Computed values

r2SCAN+rVV10 run on Hf3ZrN4 [Imm2], (100) surface, 6.3 Å film finished: work function = 4.1 eV
r2SCAN meta-GGA run on (100)-oriented Sc3In2N5 surface [C2/m], 9.2 Å film finished: work function = 5.2 eV
GGA-PBEsol run on (11-20)-oriented ScInN2 surface [R-3m], 6.5 Å film finished: mean distance to the nearest neighbour = 2.116 Å, distance between the film's outermost nuclei = 4.743 Å, shortest distance between two atoms = 2.059 Å
GGA-PBE run on (11-20)-oriented Ge3Si surface [R3m], 10.0 Å film, hydrogen-capped finished: ionization energy = 4.5 eV
GGA-PBEsol run on (10-10)-oriented HfZr2N3 surface [P-3m1], 11.1 Å film finished: mean distance to the nearest neighbour = 2.165 Å, distance between the film's outermost nuclei = 9.800 Å, shortest distance between two atoms = 2.019 Å
MACE-MPA-0 (machine-learned potential) run on LaAgPb5 [P4/mmm], Hf_La defect, 1 in 4 finished: substitution energy = 2.8 eV
GGA-PBE run on Ti2GeSi3 [C2], As_Si defect (next to 5 Si and 5 Ti), 5.56% As finished: density of states within about 0.4 eV of the Fermi level = 0.348 states/eV per atom
PBE+D3(BJ) run on Mg3SSeTe [Imm2], (100) surface, 6.4 Å film finished: ionization energy = 5.3 eV
RPBE run on zinc-blende CdSe, Cu_Cd defect, 1 in 16 (remark: doubtful) finished: net spin moment of the cell = 0.977 μB
r2SCAN meta-GGA run on In2AlSb3 [I-4m2] finished: lattice constant a = 4.553 Å, lattice constant c = 19.23 Å, density = 5.183 g/cm³, mean distance to the nearest neighbour = 2.763 Å, shortest distance between two atoms = 2.706 Å
WC run on (100)-oriented GeSi2C2Sn surface [I-4m2], 5.2 Å film (remark: doubtful: the cells may differ in a second way, such as a distortion that only some of them made, so their differences needn't come from the stated change) finished: work function = 5.0 eV
GGA-PBE run on MoW3O12 [Im-3m] finished: bulk modulus = 227 GPa
r2SCAN meta-GGA run on (001)-oriented InGaAlN3 surface [P2_1], 9.8 Å film finished: mean distance to the nearest neighbour = 1.899 Å, distance between the film's outermost nuclei = 8.476 Å, shortest distance between two atoms = 1.782 Å
r2SCAN meta-GGA run on ZrTaNb2N4 [P-6m2], neutral Zr-on-Nb antisite, 32-atom cell finished: density of states within about 0.4 eV of the Fermi level = 0.257 states/eV per atom
PBE+D3(BJ) run on ZrTiTe4 [P2/m], 2D slab, 1 layer finished: work function = 4.8 eV
HSE06@PBE run on Bi2Sb2SeTe2S3, Si_Sb defect (3-fold site) in a sheet, 25% Si finished: electron affinity = 4.7 eV